{"compound": "RuSi", "space_group": "Pm-3m", "system": "in compression along [100], other stresses relaxed", "method": "RPBE", "remark": "past the first instability in r2SCAN", "true compressive stress (at 12% compressive strain) [GPa]": 73.5, "true compressive stress (at 14% compressive strain) [GPa]": 85.3, "true compressive stress (at 16% compressive strain) [GPa]": 87.7, "true compressive stress (at 17% compressive strain) [GPa]": 87.1, "true compressive stress (at 18% compressive strain) [GPa]": 83.5}
{"compound": "ZrN", "space_group": "Fm-3m", "system": "in compression along [111], other stresses relaxed", "method": "DFT (r2SCAN)", "true compressive stress (at 12% compressive strain) [GPa]": 41.2, "true compressive stress (at 14% compressive strain) [GPa]": 46.8, "true compressive stress (at 16% compressive strain) [GPa]": 51.7, "true compressive stress (at 18% compressive strain) [GPa]": 54.8, "true compressive stress (at 20% compressive strain) [GPa]": 55.3, "true compressive stress (at 22% compressive strain) [GPa]": 53.4}
{"compound": "Al₃Sc intermetallic", "space_group": "No. 221", "system": "L1_2 ordered cubic structure, compression along [111] under uniaxial stress (other components relaxed)", "method": "DFT (r2SCAN)", "true compressive stress (at 0.8% compressive strain) [GPa]": 1.64, "true compressive stress (at 2% compressive strain) [GPa]": 4.22, "true compressive stress (at 4% compressive strain) [GPa]": 8.72, "true compressive stress (at 6% compressive strain) [GPa]": 13.5, "true compressive stress (at 8% compressive strain) [GPa]": 18.8, "true compressive stress (at 10% compressive strain) [GPa]": 24.7}
{"compound": "niobium nitride (NbN)", "space_group": "No. 225", "system": "under [100] uniaxial compressive stress", "method": "DFT-PBEsol", "remark": "in r2SCAN the structure is unstable, or nearly so, even before it's strained", "true compressive stress (at 24% compressive strain) [GPa]": 454.5, "true compressive stress (at 26% compressive strain) [GPa]": 464.3, "true compressive stress (at 28% compressive strain) [GPa]": 463.4, "true compressive stress (at 30% compressive strain) [GPa]": 464.5}